First-principles data

Rb5GeP3 (No. 62) by r²SCAN+rVV10 → mh* along b 2.2 mₑ, effective mass of holes in the c direction 2.8 mₑ, mh* along a 8.9 mₑ
WMoTeSe3 (P3m1) by r²SCAN+rVV10 → basal-plane hole effective mass 0.63 mₑ
P2Se (No. 11) by r²SCAN+rVV10 → hole effective mass at 19° from the normal to the ab plane 0.23 mₑ, mh* along b 0.49 mₑ, valence-band hole effective mass at an angle of 19° to a 0.77 mₑ
LaAlO3 (lanthanum aluminate) (No. 2) by r2SCAN → effective mass of holes at an angle of 13° to [1−10] 5.4 mₑ, effective mass of holes at an angle of 13° to [110] 14 mₑ, hole effective mass at 8° from the normal to the ab plane 19 mₑ
In4ICl3 (Cmmm) by r²SCAN+rVV10 → effective mass of holes in the c direction 0.23 mₑ, mh* along a 0.23 mₑ, mh* along b 0.47 mₑ
Ca5O6H2 (No. 164) by r²SCAN+rVV10 → basal-plane hole effective mass 1.8 mₑ
OsCsTeO6 (No. 74) by r2SCAN → mh* along a 2.6 mₑ, effective mass of holes in the c direction 5.6 mₑ, mh* along b 6.6 mₑ
In2CuAsTe2 (No. 119) by r²SCAN+rVV10 → basal-plane hole effective mass 0.43 mₑ, effective mass of holes in the c direction 0.55 mₑ
BiAgLi2Br6 (No. 5) by r²SCAN+rVV10 → effective mass of holes at an angle of 8° to [101] 1.9 mₑ, mh* along b 2.1 mₑ, effective mass of holes at an angle of 8° to [10−1] 5.3 mₑ
Na2MnZr2Te6 (C2/m) by r²SCAN+rVV10 → mh* along b 0.36 mₑ, mh* along a 0.46 mₑ, effective hole mass along the ab-plane normal 7.0 mₑ
RbKTeO4 (Ama2) by r2SCAN → mh* along a 4.1 mₑ, effective mass of holes in the c direction 11 mₑ
Ni5Na2O10 (No. 2) by r²SCAN+U → effective mass of holes at an angle of 4° to [111] 6.5 mₑ, valence-band hole effective mass at an angle of 17° to a 25 mₑ